Q³ α-cristobalite SiO2(101) surface (4.9 SiOH nm⁻²), band of the C-H stretch of CH3 bonded to Mo (one mode per cell) at the reacting site after the step O-MoCl4* + AlMe3 → O-MoMeCl3* + AlMe2Cl (earlier: MoCl5 binds at O-H and loses Cl as HCl), 1.6 nm² supercell
functional: rev-vdW-DF2
remark: such values missed their lab check in r2SCAN+rVV10; the product may have lower forms
harm. freq.: 3016 1/cm